Simulation summary

At the PET-OMAD-S (machine-learned potential) level, CsLiMgS2 [I-4m2] (remark: without LO-TO splitting) shows a top optical phonon of 402 cm-1.